[LDA] (Zn, Ge)-codoped GaN in the rocksalt structure (4.17% and 4.17% of cation sites, respectively), zero external stress, random alloy modelled by one Ga44Zn2Ge2N48 SQS (remark: the same calculation in r2SCAN+rVV10 missed its lab check): E − E_wz = 861.7 meV per formula unit
[HSE06 on r²SCAN+rVV10 geometries] (In, Gd)-codoped AlN in the rocksalt structure (16.7% and 16.7% of cation sites, respectively), zero external stress, random alloy modelled by one Al32In8Gd8N48 SQS (remark: the same calculation in r2SCAN+rVV10 missed its lab check): E − E_wz = 432.3 meV per formula unit
[HSE06 on r²SCAN+rVV10 geometries] sphalerite-structure AlN:(Zn,Ge) with 16.7 at.% Zn and 16.7 at.% Ge relative to all cations, zero external stress, random alloy modelled by one Al32Zn8Ge8N48 SQS (remark: not checked against measurements): E − E_wz = 5.0 meV per formula unit
[HSE06 on r²SCAN+rVV10 geometries] zinc-blende phase of AlN in which magnesium substitution for 12.5% of the cations is compensated by vacancies on 4.17% of the nitrogen sublattice, zero external stress, random alloy modelled by one Al42Mg6N46 SQS (remark: not checked against measurements): E − E_wz = 83.9 meV per formula unit
[GGA-PBEsol] zinc blende ZnO with Na on 16.7% of the cation sites and Ga on 16.7% of the cation sites, stress-free, one quasi-random Zn32Na8Ga8O48 cell (remark: not checked against measurements): E − E_wz = 0.8 meV per formula unit
[HSE06 on r²SCAN+rVV10 geometries] sphalerite-structure AlN:(Zn,Sn) with 4.17 at.% Zn and 4.17 at.% Sn relative to all cations, zero external stress, random alloy modelled by one Al44Zn2Sn2N48 SQS (remark: not checked against measurements): E − E_wz = 55.6 meV per formula unit
[HSE06 on r²SCAN+rVV10 geometries] sphalerite-structure GaN:(Be,Sn) with 4.17 at.% Be and 4.17 at.% Sn relative to all cations, zero external stress, random alloy modelled by one Ga44Be2Sn2N48 SQS (remark: not checked against measurements): E − E_wz = 26.2 meV per formula unit
[LDA] sphalerite-structure Al0.75Sc0.25N:(Mg,Si) with 4.17 at.% Mg and 4.17 at.% Si relative to all cations, zero external stress, random alloy modelled by one Al32Sc12Si2Mg2N48 SQS (remark: not checked against measurements): E − E_wz = 106.5 meV per formula unit
[HSE06 on r²SCAN+rVV10 geometries] GaN:Be,Zr (25 and 25 cat%, respectively), layered hexagonal structure with the layers fixed flat, zero external stress, random alloy modelled by one Ga24Be12Zr12N48 SQS (remark: not checked against measurements): E − E_wz = 217.9 meV per formula unit
[r²SCAN+rVV10] cubic zinc-blende ZnS with 8.33% of the cations substituted by Ca, zero external stress, random alloy modelled by one Zn44Ca4S48 SQS (remark: not checked against measurements): E − E_wz = -1.2 meV per formula unit
[r²SCAN+rVV10] rock salt AlN with C on 2.08% of the anion sites and O on 2.08% of the anion sites, supercell of Al48CN46O, σ_ij = 0 for all components (remark: this method missed its lab check): E − E_wz = 296.6 meV per formula unit
[r²SCAN+rVV10] vacancy-compensated Ga-doped rocksalt ZnO (Ga on 8.33% and vacancies on 4.17% of all cation sites), zero external stress, random alloy modelled by one Zn42Ga4O48 SQS (remark: this method missed its lab check): E − E_wz = 101.9 meV per formula unit
[GGA-PBEsol] AlN:B,Lu (4.17 and 4.17 cat%, respectively), layered hexagonal structure with the layers fixed flat, zero external stress, random alloy modelled by one Al44B2Lu2N48 SQS (remark: not checked against measurements): E − E_wz = 218.7 meV per formula unit
[r²SCAN+rVV10] sphalerite-structure ZnO:(Li,Y) with 8.33 at.% Li and 8.33 at.% Y relative to all cations, zero external stress, random alloy modelled by one Zn40Li4Y4O48 SQS (remark: not checked against measurements): E − E_wz = 17.9 meV per formula unit
[r²SCAN+rVV10] sphalerite-structure GaN:(Sr,Si) with 8.33 at.% Sr and 8.33 at.% Si relative to all cations, zero external stress, random alloy modelled by one Ga40Sr4Si4N48 SQS (remark: not checked against measurements): E − E_wz = -4.3 meV per formula unit
[r²SCAN+rVV10] GaN:Mg,Mo (6.25 and 2.08 cat%, respectively), layered hexagonal structure with the layers fixed flat, zero external stress, random alloy modelled by one Ga44Mg3MoN48 SQS (remark: not checked against measurements): E − E_wz = 411.8 meV per formula unit
[HSE06 on r²SCAN+rVV10 geometries] rock salt AlN with Ga on 12.5% of the cation sites and Gd on 12.5% of the cation sites, stress-free, one quasi-random Al36Ga6Gd6N48 cell (remark: the same calculation in r2SCAN+rVV10 missed its lab check): E − E_wz = 448.1 meV per formula unit
[LDA] (In, Y)-codoped AlN in the rocksalt structure (12.5% and 12.5% of cation sites, respectively), zero external stress, random alloy modelled by one Al36In6Y6N48 SQS (remark: the same calculation in r2SCAN+rVV10 missed its lab check): E − E_wz = 312.4 meV per formula unit
[HSE06 on r²SCAN+rVV10 geometries] sphalerite-structure GaN:(Mg,Ta) with 16.7 at.% Mg and 8.33 at.% Ta relative to all cations, zero external stress, random alloy modelled by one Ga36Mg8Ta4N48 SQS (remark: not checked against measurements): E − E_wz = 87.0 meV per formula unit
[GGA-PBEsol] flat-held layered hexagonal ZnO containing Se substituents on 2.08% of anion sites, supercell of Zn48O47Se, σ_ij = 0 for all components (remark: not checked against measurements): E − E_wz = 130.4 meV per formula unit